Calculated properties

According to HSE06, MnAg₆Br₁₂ (R3̄) has a calculated energy gap for one spin direction of 3.71 eV.
At the HSE06 level, CrAg₃S₄ (Pmn2₁) shows a calculated energy gap for one spin direction of 2.76 eV.